DFT results

Hg2AgRb3Cl9 in P-3m1 by r2SCAN+rVV10 => total DOS at the Fermi energy calculated with SOC 0.26 per eV per atom
Bi2Pd4Sr3 in C2/m by r2SCAN+rVV10 => total DOS at the Fermi energy calculated with SOC 0.22 per eV per atom
GaRhNiLaSb in P4/nmm by DFT-r2SCAN => total DOS at the Fermi energy calculated with SOC 0.53 per eV per atom
Sn3Ca7O2 in Cmmm by DFT-r2SCAN => total DOS at the Fermi energy calculated with SOC 0.34 per eV per atom
Sc3SbPO in P21/m by DFT-r2SCAN => total DOS at the Fermi energy calculated with SOC 0.39 per eV per atom
AlAuAg in Cmcm by DFT-r2SCAN => total DOS at the Fermi energy calculated with SOC 0.23 per eV per atom
SbAs in C2/m by r2SCAN+rVV10 => total DOS at the Fermi energy calculated with SOC 0.04 per eV per atom
Al2Cu3CoHf2 in P3m1 by DFT-r2SCAN => total DOS at the Fermi energy calculated with SOC 0.45 per eV per atom, E_coh with spin-orbit coupling 4.82 eV/atom